DFT results

DFT-r2SCAN gives ZrCo4Ga intermetallic [F-43m, cubic] an average Bader volume of Zr of 13.1 Å³, an average Bader volume of Co of 12.7 Å³ and an average Bader volume of Ga of 15.0 Å³.
r2SCAN+rVV10 predicts that RhPbH2F8 [C2/m, monoclinic] has an average Bader volume of Pb of 22.5 Å³, an average Bader volume of Rh of 10.5 Å³, an average Bader volume of H of 0.9 Å³ and an average Bader volume of F of 14.3 Å³.
DFT-r2SCAN predicts that SrPdZn intermetallic [P6_3/mmc, hexagonal] has an average Bader volume of Sr of 19.9 Å³, an average Bader volume of Pd of 30.4 Å³ and an average Bader volume of Zn of 21.5 Å³.
DFT-r2SCAN gives Sc6CoBi2 intermetallic [P-62m, hexagonal] an average Bader volume of Sc of 14.4 Å³, an average Bader volume of Co of 36.4 Å³ and an average Bader volume of Bi of 41.3 Å³.
DFT-r2SCAN predicts that Mg2Ni6C [P4/mmm] has an average Bader volume of Mg of 5.0 Å³, an average Bader volume of Ni of 13.7 Å³ and an average Bader volume of C of 8.1 Å³.
DFT-r2SCAN predicts that Sr3PtAg intermetallic [P2_1/c, monoclinic] has an average Bader volume of Sr of 25.8 Å³, an average Bader volume of Pt of 43.7 Å³ and an average Bader volume of Ag of 47.7 Å³.
DFT-r2SCAN gives UTl2Si4O12 [C2/c, monoclinic] an average Bader volume of Tl of 31.0 Å³, an average Bader volume of U of 14.6 Å³, an average Bader volume of Si of 2.7 Å³ and an average Bader volume of O of 17.3 Å³.
DFT-r2SCAN gives MgAg2Ga4 intermetallic [Imm2, orthorhombic] an average Bader volume of Mg of 7.2 Å³, an average Bader volume of Ag of 20.5 Å³ and an average Bader volume of Ga of 20.6 Å³.